DFT results

- a-InGaZnO4 at a low density of 4.75 g/cm³, In atom (bonded to 5 O; 3.91 Å from the defect) at interstitial H (charge -1; as H on metal; nearest metals Zn at 1.6 Å, Zn at 1.7 Å, Ga at 3.7 Å, In at 3.8 Å and Zn at 3.9 Å): LAK on r²SCAN geometries (remark: such values missed their lab check, which had only other elements; a learned potential made the glass; usually not the lowest form at this charge; includes a lasting rearrangement of the glass) quadrupole coupling C_Q of ¹¹⁵In 55 MHz